orthorhombic ZnGeN2 in Pna21 was studied in r2SCAN, where its LTC in the direction of easiest heat flow at 300 K from the phonon Boltzmann equation at the r2SCAN level equals 66.41 W m-1 K-1. BeSnAsP in Cc was studied in r2SCAN, where its LTC in the direction of easiest heat flow at 300 K from the phonon Boltzmann equation at the r2SCAN level equals 29.37 W m-1 K-1. HfO2 in Pbcn (temperature: 300) was studied in r2SCAN, where its LTC in the direction of easiest heat flow at 300 K from the phonon Boltzmann equation at the r2SCAN level equals 15.15 W m-1 K-1, its Tr(κ_L)/3 of the isotopically pure material at 300 K (BTE, r2SCAN functional) equals 13.37 W m-1 K-1, its four-phonon contribution to the total scattering rate of heat-carrying phonons at 300 K (BTE, r2SCAN) equals 3.5 %, its phonon MFP at 50% of cumulative κ_L at 300 K from the Boltzmann transport equation with r2SCAN equals 43.2 nm, its a-axis lattice thermal conductivity at 300 K (r2SCAN, phonon BTE) equals 14.94 W m-1 K-1 and its κ_L along b at 300 K (r2SCAN, phonon BTE) equals 9.67 W m-1 K-1. In experiments on HfO2 (monoclinic, P21/c), the thermal conductivity is 1.14 W/(m K). Ba3ZnO4 in Pnma (temperature: 300) was studied in r2SCAN+rVV10, where its LTC in the direction of easiest heat flow at 300 K from the phonon Boltzmann equation at the r2SCAN level equals 0.96 W m-1 K-1, its Tr(κ_L)/3 of the isotopically pure material at 300 K (BTE, r2SCAN functional) equals 0.88 W m-1 K-1, its four-phonon contribution to the total scattering rate of heat-carrying phonons at 300 K (BTE, r2SCAN) equals 21.0 %, its phonon MFP at 50% of cumulative κ_L at 300 K from the Boltzmann transport equation with r2SCAN equals 1.5 nm, its a-axis lattice thermal conductivity at 300 K (r2SCAN, phonon BTE) equals 0.92 W m-1 K-1 and its κ_L along b at 300 K (r2SCAN, phonon BTE) equals 0.96 W m-1 K-1. Li2MgGeO4 in Pmn2_1 was studied in r2SCAN, where its LTC in the direction of easiest heat flow at 300 K from the phonon Boltzmann equation at the r2SCAN level equals 24.68 W m-1 K-1. Within r2SCAN, alpha-CaAlF5 in C2/c is found to have a LTC in the direction of easiest heat flow at 300 K from the phonon Boltzmann equation at the r2SCAN level of 5.71 W m-1 K-1. Within r2SCAN+rVV10, ZnIn2SnSb4 in I-42m is found to have a LTC in the direction of easiest heat flow at 300 K from the phonon Boltzmann equation at the r2SCAN level of 11.24 W m-1 K-1. Within r2SCAN+rVV10, Ca2AsI in R-3m is found to have a LTC in the direction of easiest heat flow at 300 K from the phonon Boltzmann equation at the r2SCAN level of 2.87 W m-1 K-1. Within r2SCAN, IrSb2 in P21/c is found to have a LTC in the direction of easiest heat flow at 300 K from the phonon Boltzmann equation at the r2SCAN level of 20.06 W m-1 K-1. δ1-LiZnPO4 was studied in r2SCAN, where its LTC in the direction of easiest heat flow at 300 K from the phonon Boltzmann equation at the r2SCAN level equals 8.27 W m-1 K-1. ZnInPS in R3m was studied in r2SCAN, where its LTC in the direction of easiest heat flow at 300 K from the phonon Boltzmann equation at the r2SCAN level equals 15.05 W m-1 K-1. Within r2SCAN, CuInSnS4 thiospinel in Imma is found to have a LTC in the direction of easiest heat flow at 300 K from the phonon Boltzmann equation at the r2SCAN level of 4.26 W m-1 K-1.